Simulation summary

Within r²SCAN, a Ga atom (with a share of the trapped electrons; neighbours O at 1.84, 1.87 and 1.89 Å; nearest metal In at 2.82 Å; 1.68 Å from the defect) at an O vacancy (charge 0; the missing O was bonded to 1 In and 2 Ga; nearest metals Ga at 1.7 Å, In at 1.9 Å, Ga at 2.4 Å, In at 3.3 Å and Ga at 3.4 Å) in amorphous InGaZnO4 quenched at 3 K/ps (remark: not checked against measurements; a learned potential made the glass; with the core hole its sign may differ) is found to have an initial-state Ga 1s binding-energy shift (relative to its element's mean in the defect-free film) of 0.18 eV and an initial-state Ga 1s binding-energy shift (relative to the same atom without the defect) of 0.04 eV.